Simulation summary

With r2SCAN+rVV10, we obtain for orthorhombic SnTe [Pnma, orthorhombic] (at 1 gigapascals) a lattice parameter a of 12.10 Å, a b of 4.399 Å, a c of 4.672 Å, a crystal density of 6.579 g/cm³, a mean nearest-neighbour distance of 2.938 Å and a minimum first-shell distance around Sn of 2.938 Å. As measured, SnTe (Fm-3m) at ambient pressure has a density of 6.445 g/cm³ (single crystal, 300 K).
Calculations on cubic Ba<sub>2</sub>ZnSeO<sub>6</sub> [Fm-3m, cubic] (+1.2% (001) biaxial strain) with vdW-DF3-opt1 yield a lowest q = 0 optical phonon frequency ν<sub>opt</sub> (minus sign if imaginary) of 104.3 cm⁻¹.